Calculated properties

thermal ALD of RhSi on Si-terminated MnP-type RhSi(011) (b < a < c) using [RhCl(CO)2]2 followed by SiH3Cl, doses: 10 Pa for 2 s then 100 Pa for 10 s, with 5 s purges; a mean-field microkinetic model on rev-vdW-DF2 (worse than guessing on published processes) (remark: this model missed its lab check; growth from the precursor alone may be false; the model has no sink for the precursor's carbon, so any that stays limits growth; some by-products' volatility is assumed; saturation is unsure, as dense layers rebuild the surface; unlimited, CVD-like growth from an endless supply of gas; the amount may depend on the film's assumed reach); net Rh deposition per ALD cycle at 400 °C: 46 atoms/nm²; net Si deposition per ALD cycle at 400 °C: 61 atoms/nm²
Rh(Me-amd)(CO)2-based thermal ALD of rhodium on rhodium (111) with Si2H6 as the second reactant, doses: 10 Pa for 2 s then 100 Pa for 10 s, with 5 s purges, Me-amd: N,N'-dimethylacetamidinate; a mean-field microkinetic model on optB88-vdW//rev-vdW-DF2 (worse than guessing on published processes) (remark: this model missed its lab check; the model has no sink for the precursor's carbon, so any that stays limits growth; unlimited, CVD-like growth from an endless supply of gas, with solid SiC favoured); net Rh deposition per ALD cycle at 400 °C: 37 atoms/nm²